Calculated properties

r2SCAN gives a zinc interstitial in Zr5NbC5 [C2/m] a binding energy of a single interstitial Zn atom of -2.31 eV, a voltage on addition of one Zn atom of -1.16 V, a V(host + one Zn atom) − V(host) of 11.5 Å^3 and a change in total magnetic moment of the cell on adding one Zn atom of 0.00 μB. r2SCAN predicts that a zinc interstitial in Hf2ZrN2 [R-3m] has a binding energy of a single interstitial Zn atom of -2.88 eV, a voltage on addition of one Zn atom of -1.44 V, a V(host + one Zn atom) − V(host) of 16.0 Å^3 and a change in total magnetic moment of the cell on adding one Zn atom of 0.00 μB.